| Formula | Symmetry | Case | Method | Result |
|---|---|---|---|---|
| NbOCl3 | P42/mnm | -3.6% biaxial strain in the (001) plane, other dimensions held | r2SCAN+D3(BJ) | elastic strain energy 8.693 meV per atom; mean biaxial stress (tension positive) -1.715 GPa |
| ordered W0.5Mo0.5 | Cmmm | (010)-plane biaxial strain: -0.75% | PBE | DOS within ~0.2 eV of E_F 0.532 states/eV per atom; Fermi velocity averaged over the Fermi surface 7.548 10⁵ m/s; mean biaxial stress (tension positive) -3.614 GPa |
| Hf2N7Nb5 | C2/m | - | PET-OMAD-S (machine-learned potential) | volume 10.8 Å³/atom |
| Ga3AlO6 | Cm | - | PBEsol+D3(BJ) | effective mass of electrons 0.27 m_e |